r2SCAN+rVV10 run on amorphous SiO2 slab bearing 4.1 OH per square nanometer of surface, band of the rock of SiH3 bonded to O (2 modes per cell) at the reacting site after the step O-H* + SiH3(NiPr2) → O-SiH3* + HNiPr2, 1.5 nm² cell (remark: such values missed their lab check in r2SCAN+rVV10; one small patch, and a learned potential made the glass; the product may have lower forms; less sure, as it couples to atoms that were held) finished: intensity-weighted mean harmonic frequency = 743 cm-1